With HISS, we obtain for an O vacancy with added H near the Al₂O₃/Al₀.₂₅Ga₀.₇₅N(0001) interface (0.8 Å into the amorphous Al2O3 from interface 1, the Ga face, (0001), of Al0.25Ga0.75N against Al2O3) (remark: one site in one model; shallow levels aren't counted; the passivant doesn't stay bonded at the defect; a nearby site is lower; a lower state of another sort isn't counted) a stable charge with the Fermi level at the VBM of Al0.25Ga0.75N of 3 e and a stable charge with the Fermi level at the CBM of Al0.25Ga0.75N of 1 e.

With TASK, we obtain for near-interface V_Al, SiO₂ on the polar faces of Al₀.₂₅Ga₀.₇₅N (5.9 Å into the Al0.25Ga0.75N from interface 1, the metal face, (0001), of Al0.25Ga0.75N against SiO2, at a site bonded to 4 N) (remark: one site in one model; shallow levels aren't counted; the defect moves or rebonds away from this site; a broken-symmetry spin state) a stable charge with the Fermi level at the VBM of Al0.25Ga0.75N of 3 e and a stable charge with the Fermi level at the CBM of Al0.25Ga0.75N of -3 e.

With r2SCAN, we obtain for an N dangling bond (backed by two Al and one Ga) with Se in place of the N near the interface of Si3N4 on the polar faces of Al0.25Ga0.75N (1.0 Å into the Al0.25Ga0.75N from interface 2, the N face, (000-1), of Al0.25Ga0.75N against Si3N4) (remark: one site in one model; shallow levels aren't counted; the carrier is trapped on other atoms nearby; its depth differs with its charge) a stable charge with the Fermi level at the VBM of Al0.25Ga0.75N of 2 e and a stable charge with the Fermi level at the CBM of Al0.25Ga0.75N of 0.00 e.